DFT results

We ran B3LYP-D4/C-PCM on the first activated complex in the rupture of the Al-N bond of the AlN model cluster AlCl2(H2O)-NHAl(OH)2(H2O) by the combined action of HF and H3O⁺ in aqueous medium (3 further explicit waters, etchant at 1 mol/L, its parts already together, a path on which the metal first binds the new group; at this point: Al-F forms) and found that its Al-N distance (bond to the leaving group) is 1.894 Å, its magnitude of the imaginary frequency is 139 cm-1, its Al-F distance (forming bond) is 2.595 Å and its angle between the forming bond and the bond to the leaving group is 77 degrees.
We ran ωB97X-D3(BJ) on the product complex of the gas-phase ligand exchange Sn(N(CH3)2)4 + AlCl3 → Sn(N(CH3)2)3Cl + Al(N(CH3)2)Cl2 (singlet) and found that its Al-N distance (bond that the reaction forms) is 1.89 Å and its Al-N Mayer bond order (bond that the reaction forms) is 0.80.